Computed values

interstitial H in amorphous In-Si oxide (In:Si = 14:1) (Fermi level at the conduction band minimum, against ½H2) was studied in HISS (remark: a learned potential made the glass; not checked against measurements), where its standard deviation over samples of the formation energy at the most stable site, charge +1 equals 0.22 eV and its inter-sample SD of ΔEf at the energetically preferred site in the -1 charge state (only the hydride included in the -1 state) equals 0.36 eV.
Within DFT (r2SCAN), interstitial H in amorphous In-Zn oxide (In:Zn = 2:1) (Fermi level at the conduction band minimum, against ½H2) (remark: a learned potential made the glass; not checked against measurements) is found to have a standard deviation over samples of the formation energy at the most stable site, charge +1 of 0.15 eV.